Simulation summary

When the tin silicide SnSi9 [No. 82] is calculated with SevenNet-0 (machine-learned potential), the stiffness matrix element C44 is 44.73 GPa, the Hill-averaged Poisson ratio is 0.289, the Vickers hardness (empirical model) is 5.846 GPa, the longitudinal sound speed in the polycrystalline material is 6.744 km s⁻¹, the transverse sound velocity vt of the polycrystalline aggregate is 3.671 km s⁻¹ and the Debye characteristic temperature from elastic data is 438.6 K. We ran PET-OMat-S (machine-learned potential) on Ge5SSe4 [No. 166] and found that its GH is 32.92 GPa, its Young's modulus E in the Hill approximation is 81.35 GPa, its stiffness matrix element C11 is 93.19 GPa, its stiffness matrix element C12 is 24.78 GPa, its stiffness matrix element C13 is 37.08 GPa and its stiffness matrix element C33 is 77.45 GPa.